At the transition-state theory on r²SCAN+rVV10 level, the reaction phenol → OPh* + H* (by O-H scission) on clean molybdenum (110) surface (1.12 nm² cell, gas at 10 Pa) (remark: this method missed its lab check on sticking probabilities) shows a Arrhenius activation energy of the reaction from the adsorbed state (250 °C) of 0.22 eV, a log10 of the prefactor of the reaction from the adsorbed state in s⁻¹ (250 °C) of 12.9, a log10 of the rate constant of the reaction from the adsorbed state in s⁻¹ (250 °C) of 10.8, a log10 of the reverse rate constant in s⁻¹ (250 °C) of -1.3 and a log10 of the reaction probability per collision (250 °C) of 0.0.
According to HSE06 (partly with r²SCAN force constants) + T-matrix and Boltzmann transport, a ruthenium-for-boron substitution (Ru_B) in zincblende BN (charge +1, no free-carrier scattering, 1e20 defects/cm³, 300 K, relaxation-time approximation) (remark: the same calculation in r2SCAN missed its lab check on dopants that give free carriers; the defect's scattering is probably a little low; from a small supercell, whose images affect the defect strongly) has a phonon frequency (below which 50% of the heat is carried) of 12 THz and a phonon mean free path (below which 50% of the heat is carried) of 110 nm.